{"formula": "FrAu2CuSe2", "sg": "C2/m", "case": "-2% uniaxial deformation along [010]", "xc": "DFT-HSE06", "calculated band gap [eV]": 2.16}
{"formula": "MgPt2Al", "sg": "P4/mmm", "xc": "DFT-PBEsol", "lowest optical phonon at the zone centre (negative if imaginary) [cm⁻¹]": 76.03, "resistivity from phonons at 300 K (in the basal plane) [μΩ cm]": 4.501, "resistivity from phonons at 300 K (along c) [μΩ cm]": 3.799, "electron-phonon coupling constant λ": 0.186, "electrons' mean free path at 300 K [nm]": 39.20}
{"formula": "CaScNi2As2", "sg": "P-3m1", "case": "cell parameters taken from CaYNi2As2", "xc": "HSE03+SOC", "density of states within about 0.2 eV of the Fermi level [states/eV per atom]": 0.242}
{"formula": "AgGa3", "sg": "P4/mmm", "xc": "DFT-PBEsol", "remark": "without LO-TO splitting", "highest zone-center phonon frequency [cm⁻¹]": 154}